DFT results

RPBE run on Ru replacing Al at the (211) twin in θ-phase CuAl2, 1.36 solute atoms per nm² (remark: not checked against measurements; may include another fault beside the boundary) finished: energy of segregation from the same kind of site in bulk CuAl2 to the most stable site (negative if bound) = -1.05 eV